Calculated properties

With DFT-r2SCAN, we obtain for Sn₂Al₃CuSc₃ (space group P6̄2m, no. 189) a Re(ε) at 633 nm of -0.14 and an ε2 at 633 nm of 25. With DFT-r2SCAN, we obtain for SnHgEu (space group P6₃mc, no. 186) a plasma frequency ωp of 1.55 eV, an rms band velocity at the Fermi level of 4.36 ×10⁵ m/s, a ρ0 × λ of 96.3 ×10⁻¹⁶ Ω m², a lowest plasma frequency ωp of 1.12 eV, a largest principal plasma frequency of 1.72 eV and an electrical resistivity times electron mean free path (ρ·λ) for transport along the best axis of 79.7 ×10⁻¹⁶ Ω m². Calculations on Sc₂Y₂C₃ (space group C2/m, no. 12) with DFT-r2SCAN yield a Re(ε) at 633 nm of 6.4 and an ε2 at 633 nm of 11. Calculations on Rb (space group Fddd) with DFT-r2SCAN yield a worst-axis ρ0λ of 28.0 ×10⁻¹⁶ Ω m². With DFT-r2SCAN, we obtain for OsPr₂NaO₆ (space group P2₁/c, no. 14) a K0 of 123 GPa. With DFT-r2SCAN, we obtain for Zn₃Mn₂Sc₄C₃ (space group C2/c, no. 15) a 2p orbital population per C atom (occupied states) of 3.5 and a C 2p-band center vs. EF (occupied states) of -2.99 eV. With DFT-r2SCAN, we obtain for SnGeO₄ (space group I4₁md, no. 109) a 4p orbital population per Ge atom (occupied states) of 1.0, a germanium 4p band centre (filled states only, valence band top at zero) of -4.82 eV, a 2p orbital population per O atom (occupied states) of 5.0 and an oxygen 2p band centre (filled states only, valence band top at zero) of -2.87 eV. Calculations on PaAcSr₂As₄ (space group P2/m, no. 10) with r²SCAN + spin-orbit coupling yield a spin-splitting energy ΔE (VB) of 0.00 meV, a linear-in-k valence-band spin-splitting parameter of 0.00 eV Å, a magnitude of the conduction-band spin splitting of 0.00 meV and a coefficient α of the linear-in-k spin splitting in the conduction band of 0.00 eV Å.